Calculations on Ge on Si's site next to vanadium (V, which isn't a vacancy) on Si's site in 4H-SiC (space group P63mc) (4H polytype, charge 0, spin 1/2, on the hexagonal site of Si and the quasi-cubic site of Si, about Cs symmetry, nucleus: Si with 4 C at 1.86 to 1.89 Å, 3.09 Å from the atom with the most spin, mean of 2 alike) with HSE06 yield an integrated spin magnetization in the atom's Voronoi volume of 0.007 electrons, a site-projected net spin of s character (PAW sphere) of 0.003 electrons and a l = 1 component of the spin population in the atom's PAW sphere of 0.004 electrons.
With r²SCAN on HSE06 geometries, we obtain for the lanthanum-carbon pair (La_Hf–C_O) in monoclinic HfO2 (charge +2, spin 1/2, on the O site with 3 Hf at a mean 2.08 Å, about C1 symmetry, nucleus: Hf with 7 O at 2.04 to 2.26 Å and 1 C at 2.47 Å, 2.47 Å from the atom with the most spin) an integrated spin magnetization in the atom's Voronoi volume of 0.035 electrons.
With PBEsol on HSE06 geometries, we obtain for Ta on Hf's site in HfZrO4 (space group Pc) (polar orthorhombic phase, Hf and Zr in alternate (001) planes, charge 0, spin 1/2, about C1 symmetry, nucleus: Hf with 7 O at 2.03 to 2.27 Å, 3.77 Å from the atom with the most spin) an integrated spin magnetization in the atom's Voronoi volume of 0.008 electrons.